When monoclinic ordered SnS0.5Se0.5 [#14] is calculated with r²SCAN (remark: doubtful: it includes the strain energy of another functional's geometry), the energy relative to the Pmn21 ordering is -0.867 meV/atom.